DFT results

Crystal & Symmetry & System & Theory & Remark & Result & measured \\
\hline
ordered ZnSe0.75S0.25 & P-43m & - & DFT (PBE) & - & V/N 23 A^3/atom & - \\
PtS2Se2Sn & Pm & sheet, 1 layer thick & PBE+D3(BJ) & doubtful & electron affinity χ 5.0 eV & - \\
Co3IrRu (110) & I4mm & d_slab = 7.4 Å & r2SCAN meta-GGA & doubtful: it includes the strain energy of another functional's geometry & surface energy γ 2.7 J/m² & - \\
ordered Ga0.8Al0.2As (100) & I-4 & d_slab = 9.1 Å & DFT (PBEsol) & - & electron affinity χ 3.6 eV & - \\
Se4Te2Ti3 & P-3m1 & V_Ti^{0} defect (next to 6 Te), calculated in a cell of 36 atoms & r2SCAN+D3(BJ)-ATM & - & electronic DOS in a window of about ±0.4 eV centered on the Fermi energy 0.402 states/eV per atom & - \\
Fe4N & Pm-3m & - & PBE+U & - & electronic DOS in a window of about ±0.4 eV centered on the Fermi energy 0.453 states/eV per atom; spin polarization near the Fermi level -79.99 %; maximum site-projected spin moment 3.195 μ_B & ordered moment 2 μB (for Fe, face-centre site next to N, approximate) \\
PtRu2 & R32 & Ni_Pt defect, Ni doping level: 12.5% & DFT (PBEsol) & - & electronic DOS in a window of about ±0.4 eV centered on the Fermi energy 1.116 states/eV per atom & - \\
AlN (aluminum nitride) & Fm-3m & - & WC & - & calculated VBM–CBM gap 4.6 eV & AlN (2H, P63mc): band gap 6.2 eV (300 K) \\
ordered Hg0.5Zn0.5S0.5Se0.5 & P3m1 & - & DFT (PBEsol) & - & a-axis lattice constant 4.038 Å; lattice parameter c 13.47 Å; density 6.582 g/cm^3; mean nearest-neighbour (NN) spacing 2.444 Å; separation of the closest pair of atoms 2.312 Å & - \\
AgIn2NiPd & P3m1 & - & PW91 & - & electronic DOS in a window of about ±0.2 eV centered on the Fermi energy 0.515 states/eV per atom & - \\
ordered Mg0.25Cd0.75S & P21/m & Te_S defect (next to 6 Cd), 1 of 16 replaced & DFT (PBE) & doubtful: it includes the strain energy of another functional's geometry & substitution energy 0.9 eV & - \\
AuGa & Pnma & (001) surface, 12.9 Å film & PET-OMAD-S (machine-learned potential) & - & surface energy γ 1.0 J/m² & - \\
CuInTe2 & I-42d & (110) surface, 8.7 Å film & DFT (PBE) & doubtful: it includes the strain energy of another functional's geometry & surface energy γ 0.3 J/m² & - \\
ordered In0.2Ga0.8As (100) & Imm2 & d_slab = 6.2 Å & HSEsol & - & electron affinity χ 4.5 eV & - \\
K5Cl3Br2 & R-3m & Sr substituting for K (site 3 of 3), 6.67% Sr & WC & doubtful: the moment doesn't fit the electron count, so bands are partly filled on this k-mesh & calculated largest E_g near the Fermi energy 4.269 eV; calculated energy of the lowest unoccupied state relative to the highest occupied state 0.000 eV & - \\
ordered In0.25Al0.75P0.5Sb0.5 & Pmm2 & - & PET-MAD-S 1.6 (machine-learned potential) & - & E_f -0.4 eV/atom & - \\
Ge4PbPd8Sn3 & Cm & - & DFT-LDA & - & V/N 17 A^3/atom & - \\
InAs (indium arsenide) & - & (110) film, ~11 Å thick, outermost As replaced by Sb & DFT (PBEsol) & - & mean nearest-neighbour (NN) spacing 2.642 Å; thickness excluding van der Waals radii 9.604 Å; distance from a substituent to the closest unsubstituted atom of the slab 2.753 Å & - \\
ordered In0.5Ga0.375Al0.125N & P-4 & Al_In^{0} defect (site 1 of 3), calculated in a cell of 32 atoms & HSE06@PBE & - & calculated largest E_g near the Fermi energy 1.614 eV; calculated energy of the lowest unoccupied state relative to the highest occupied state 1.614 eV & - \\
Cu2OTi4 & F-43m & Zn_Cu defect (6-fold site), 1 of 8 replaced & DFT (PBEsol) & - & electronic DOS in a window of about ±0.4 eV centered on the Fermi energy 1.014 states/eV per atom & - \\
ordered LuSi2Ta0.5Nb0.5O8 & P-4m2 & V_O^{0} defect (site 1 of 4), calculated in a cell of 24 atoms & HSE06@PBE & doubtful & calculated largest E_g near the Fermi energy 2.170 eV & - \\
Bi4SSe3Te2 & C2/m & sheet, 2 layers & rSCAN & - & electron affinity χ 4.9 eV & - \\
S2Se2SnZr & Pm & - & DFT-LDA & - & V/N 23 A^3/atom & - \\
Al4CuRu & P4/mmm & V_Al^{0} defect, calculated in a cell of 24 atoms & r2SCAN meta-GGA & - & electronic DOS in a window of about ±0.4 eV centered on the Fermi energy 0.340 states/eV per atom & - \\